Computed values

tetragonal Sr3SiO5(110) deposited on orthorhombic YScO3(110) by r²SCAN+rVV10 with HSE06 band edges -> valence band offset (Sr3SiO5 relative to YScO3) 0.563 eV, conduction band offset (Sr3SiO5 relative to YScO3) -0.129 eV